First-principles data

| compound | space group | case | method | remark | Hall carrier density at 295 K from the absolute value of the average Hall coefficient [×10²² cm⁻³] | Hall mobility per nanometre of carrier mean free path (T = 295 K) [cm² V⁻¹ s⁻¹] |
|---|---|---|---|---|---|---|
| Zr2SbP | P63/mmc, hexagonal | relaxed using the r2SCAN functional | r2SCAN + SOC + Boltzmann transport with a constant mean free path | the same calculation in r2SCAN missed its lab check | 0.444 | 3.50 |